First-principles data

orthorhombic Lu3TaO7 (C222_1, orthorhombic) | r2SCAN meta-GGA | calculated density 9.68 g/cm^3 | signed distance to the hull of all other phases (positive above) 14 meV/atom | atomization energy per atom 7.37 eV/atom
monoclinic Na2ZnPbSn4 (Cc, monoclinic) | HSE06 hybrid DFT | computed smallest valence-to-conduction band separation at the same k-point 0.76 eV
Mg3NiO4 (Pm-3m), temperature: 300 | Boltzmann equation in PET-OMat, on a structure that the potential relaxed and DFT didn't (remark: without scattering by spins) | mean phonon thermal conductivity κ_ph at 300 K from the Peierls-Boltzmann equation with a learned interatomic potential 26.32 W/m-K | MLIP-BTE lattice thermal conductivity κ_L in the best-conducting direction at 300 K 26.32 W/m-K | lowest principal lattice thermal conductivity (LTC) at 300 K from a phonon BTE calculation with a machine learning potential (MLP) 26.32 W/m-K | lattice thermal conductivity anisotropy ratio κ_max/κ_min at 300 K (BTE, machine-learned potential) 1.00 | directionally averaged lattice thermal conductivity κ_L of the isotopically pure crystal at 300 K from the phonon BTE with an ML potential 27.53 W/m-K | lattice thermal conductivity κ_a at 300 K (Boltzmann transport, ML potential) 26.32 W/m-K
monoclinic K4(O2)F2 (C2/m, monoclinic) | r2SCAN+rVV10 | net magnetic moment μ 0.00 μB/atom
cubic MgInS2(110) slab (Fd-3m, cubic) | r2SCAN meta-GGA (remark: perhaps lowered by a distortion) | surface energy σ 0.17 J m⁻²
cubic TlNi2O4(331) slab (Fd-3m, cubic) | r2SCAN meta-GGA | surface energy σ 1.17 J m⁻²
HfTi3Sn6O20 (Cmmm) | r2SCAN meta-GGA | E_form -2.47 eV/atom
Fe2CoRh (Pmma), (001) surface | r2SCAN meta-GGA | surface energy σ 2.12 J m⁻²
hexagonal BiTa3S6 (P-62m, hexagonal), temperature: 300 | Boltzmann equation in r2SCAN (remark: without scattering by electrons; metallic, and in good metals electrons carry most of the heat; the lattice part leaves out scattering by electrons, so may be too high) | average κ_L at 300 K (BTE, r2SCAN) 5.92 W/m-K | lattice thermal conductivity along the least conductive direction at 300 K (BTE, r2SCAN) 2.01 W/m-K | ratio of largest to smallest principal lattice thermal conductivity at 300 K from the phonon Boltzmann equation at the r²SCAN level 3.93
hexagonal Sr2AuSi3 (P6/mmm, hexagonal) | r2SCAN, with independent particles | extinction coefficient κ of the film at a wavelength of 365 nm 2.26 | film refractive index at 365 nm 2.91
La2CuAlO6 (R-3) | r2SCAN+U | G 83 GPa | modulus of elasticity in tension 217 GPa
cubic Ac3Au3Sb4 (I-43d, cubic) | r2SCAN, at 300 K with vibrations | phonon-corrected volume V at 300 K from the r2SCAN meta-GGA 28.93 Å³/atom